InGaZnO4 quenched into the amorphous state at 3 K ps⁻¹, Ga atom (bonded to 4 O; 2.99 Å from the defect) at an O vacancy holding one H (charge -1; as H on metal; the missing O was bonded to 2 Ga and 1 Zn; nearest metals Ga at 1.6 Å, Zn at 1.7 Å, Ga at 2.1 Å, Ga at 3.1 Å and Zn at 3.5 Å) by DFT (r2SCAN) (remark: not checked against measurements; a learned potential made the glass; it may ionize in a larger cell; metals trap two of the electrons, and in HSE06 such forms are almost never as stable as charge +1; without the cell's charged background, about 0.2 eV higher per unit of positive charge; with the core hole its sign may differ) -> initial-state contribution to the Ga 1s binding energy shift from the average over Ga atoms in the defect-free film 0.03 eV, Ga 1s binding energy shift without final-state effects, relative to the same atom in the absence of the defect 0.03 eV